Computed values

Compound, Space group, Functional, Cell volume per atom [Å³/atom]
In3Al3As2Sb4, P3m1, PBEsol, 29.8